Calculated properties

Formula & Case & Theory & Remark & Result \\
\hline
a-InGaZnO4 (cooling rate 3 K/ps) & Zn atom (bonded to 4 O; 3.55 Å from the defect) at an O vacancy (charge 0; the missing O was bonded to 2 In and 1 Ga; nearest metals In at 1.4 Å, In at 2.3 Å, Ga at 2.4 Å, In at 3.1 Å and Zn at 3.2 Å) & r2SCAN & such values missed their lab check; a learned potential made the glass & ⁶⁷Zn NQCC (C_Q) 18.0 MHz; quadrupole asymmetry parameter η 0.85 \\
amorphous In-Zn mixed oxide with a molar In-to-Zn ratio of 1:3 & Zn atom (bonded to 4 O; 3.13 Å from the defect) at an O vacancy holding one H (charge +1; as H on metal; the missing O was bonded to 2 In and 2 Zn; nearest metals Zn at 1.9 Å, Zn at 2.2 Å, In at 2.4 Å, In at 2.4 Å and Zn at 3.1 Å) & HSE06 on r2SCAN geometries & such values missed their lab check; a learned potential made the glass & ⁶⁷Zn NQCC (C_Q) -20.2 MHz \\
amorphous Ga-Zn mixed oxide with a molar Ga-to-Zn ratio of 1:2 & Zn atom (bonded to 4 O; 3.48 Å from the defect) at an O vacancy holding one H (charge -1; as H on metal; the missing O was bonded to 1 Ga and 3 Zn; nearest metals Zn at 1.8 Å, Zn at 1.9 Å, Ga at 2.3 Å, Zn at 2.4 Å and Zn at 3.3 Å) & LAK on r2SCAN geometries & such values missed their lab check; a learned potential made the glass; metals trap two of the electrons, and in HSE06 such forms are almost never as stable as charge +1; includes a lasting rearrangement of the glass & ⁶⁷Zn NQCC (C_Q) 23.3 MHz \\
amorphous In-Zn mixed oxide with a molar In-to-Zn ratio of 1:1 & Zn atom (bonded to 4 O at 1.90 to 2.06 Å) (the 2nd highest in coupling of 3 such), defect-free quenched configuration #6 & LAK on r2SCAN geometries & such values missed their lab check; a learned potential made the glass & ⁶⁷Zn NQCC (C_Q) 26.5 MHz \\